Task: estimate the r2SCAN result for an In atom (bonded to 6 O; to 5 O without the defect; 2.61 Å from the defect) at an O vacancy (charge +2; the missing O was bonded to 2 In and 1 Ga; nearest metals In at 2.1 Å, Ga at 2.5 Å, In at 2.6 Å, In at 3.2 Å and In at 3.3 Å) in amorphous In-Ga-O with In:Ga = 1:1 (remark: such values missed their lab check, which had only other elements; a learned potential made the glass; includes a lasting rearrangement of the glass).
Answer: ¹¹⁵In C_Q 184 MHz and EFG asymmetry parameter η 0.81

Q: What does r2SCAN give for an In atom (bonded to 5 O; to 6 O without the defect; 2.63 Å from the defect) at interstitial H (charge +1; as a hydroxyl; nearest metals Ga at 2.6 Å, In at 2.6 Å, In at 2.6 Å, In at 3.0 Å and Zn at 3.2 Å) in amorphous In-Ga-Zn oxide (In:Ga:Zn = 3:1:1) (remark: such values missed their lab check, which had only other elements; a learned potential made the glass)?
A: The ¹¹⁵In C_Q is -268 MHz and the EFG asymmetry parameter η is 0.53.

Q: What does LAK on r2SCAN geometries give for an In atom (bonded to 4 O and 1 H; to 4 O without the defect; 1.98 Å from the defect) at interstitial H (charge -1; as H on metal; nearest metals Zn at 1.6 Å, In at 2.0 Å, Zn at 3.2 Å, Zn at 3.3 Å and In at 3.7 Å) in amorphous InGaZnO4 with a low mass density of 5.53 g cm⁻³ (remark: such values missed their lab check, which had only other elements; a learned potential made the glass; usually not the lowest form at this charge)?
A: The ¹¹⁵In C_Q is 199 MHz.

Q: What does r2SCAN give for an In atom (bonded to 5 O at 2.02 to 2.33 Å) in amorphous In-Ga-Zn oxide (In:Ga:Zn = 1:3:2) (defect-free, quenched sample 1) (remark: such values missed their lab check, which had only other elements; a learned potential made the glass)?
A: The ¹¹⁵In C_Q is -322 MHz and the EFG asymmetry parameter η is 0.33.

Task: estimate the HSE06 on r2SCAN geometries result for an In atom (bonded to 5 O; to 6 O without the defect; 3.79 Å from the defect) at an O vacancy (charge 0; the missing O was bonded to 3 In and 1 Ga; nearest metals In at 1.3 Å, Ga at 2.0 Å, In at 2.4 Å, In at 2.5 Å and Zn at 3.1 Å) in amorphous indium gallium zinc oxide with an atomic ratio of In:Ga:Zn = 1:2:1 (remark: such values missed their lab check, which had only other elements; a learned potential made the glass).
Answer: ¹¹⁵In C_Q -247 MHz

Q: What does r2SCAN give for an In atom (bonded to 6 O; 2.56 Å from the defect) at an O vacancy holding two H (charge +2; as one H on metal and a hydroxyl; the missing O was bonded to 1 In and 3 Zn; nearest metals Zn at 2.0 Å, Zn at 2.3 Å, Zn at 2.4 Å, In at 2.4 Å and Zn at 3.2 Å) in amorphous In-Zn-O with In:Zn = 1:3 (remark: such values missed their lab check, which had only other elements; a learned potential made the glass)?
A: The ¹¹⁵In C_Q is -231 MHz and the EFG asymmetry parameter η is 0.78.

Task: estimate the LAK on r2SCAN geometries result for an In atom (bonded to 5 O at 2.06 to 2.25 Å) in amorphous indium gallium zinc oxide with an atomic ratio of In:Ga:Zn = 2:1:1 (defect-free, quenched sample 2) (remark: such values missed their lab check, which had only other elements; a learned potential made the glass; the sign means little, as η is near 1).
Answer: ¹¹⁵In C_Q -286 MHz

Task: estimate the HSE06 on r2SCAN geometries result for an In atom (bonded to 5 O; 3.54 Å from the defect) at an O vacancy holding two H (charge +2; as one H on metal and a hydroxyl; the missing O was bonded to 1 In, 1 Ga and 2 Zn; nearest metals Zn at 1.8 Å, Zn at 2.0 Å, Ga at 2.2 Å, In at 2.9 Å and Zn at 3.3 Å) in amorphous indium gallium zinc oxide with an atomic ratio of In:Ga:Zn = 2:1:2 (remark: such values missed their lab check, which had only other elements; a learned potential made the glass).
Answer: ¹¹⁵In C_Q 190 MHz